We ran r2SCAN+U on AcNpHfO6 in P-31c and found that its average QTAIM atomic volume of Ac is 23.2 Å3, its average QTAIM atomic volume of Np is 15.3 Å3, its average QTAIM atomic volume of Hf is 10.1 Å3 and its average QTAIM atomic volume of O is 16.1 Å3.